When Cl on O's site next to Ta on Zr's site in monoclinic ZrO2 [P21/c] (charge +1, spin 1/2, on the O site with 3 Zr at a mean 2.09 Å, about C1 symmetry, nucleus: Zr with 7 O at 2.05 to 2.26 Å, 3.49 Å from the atom with the most spin) is calculated with r²SCAN on HSE06 geometries (remark: not checked against measurements), the quadrupole interaction constant eQV_zz/h for zirconium-91 is -21.8 MHz.